DFT results

According to r²SCAN+rVV10, a free-standing Hf0.5Zr0.5O2 slab (parent phase: polar orthorhombic Pca21, orientation: (101), cation layers: 12) (polar axis along c, alternating Hf and Zr planes, clean surfaces) (remark: not checked against measurements; it may have no barrier to the lower form; only metastable) has a mean M–(μ_2-O) bond distance on the face with positive bound charge of 2.01 Å, an avg. Bader charge of O (CN = 2, +P surface) of -1.25 e, a mean M–(μ_3-O) bond distance on the face with positive bound charge of 2.14 Å and an avg. Bader charge of O (CN = 3, +P surface) of -1.32 e.

According to r²SCAN+rVV10, a free-standing HfO2 slab (parent phase: polar orthorhombic Pca21, orientation: (001), cation layers: 6) (polar direction c, strained +1.5% along both in-plane directions, no surface passivation, sides designated by the polarization of the bulk-truncated slab) (remark: not checked against measurements; the film left that phase as it relaxed, and what it became depends on the search) has a mean M–(μ_2-O) bond distance on the face with positive bound charge of 2.04 Å, an avg. Bader charge of O (CN = 2, +P surface) of -1.28 e, a mean M–(μ_3-O) bond distance on the face with positive bound charge of 2.04 Å, an avg. Bader charge of O (CN = 3, +P surface) of -1.27 e, a mean M–(μ_4-O) bond distance on the face with positive bound charge of 2.25 Å and an avg. Bader charge of O (CN = 4, +P surface) of -1.37 e.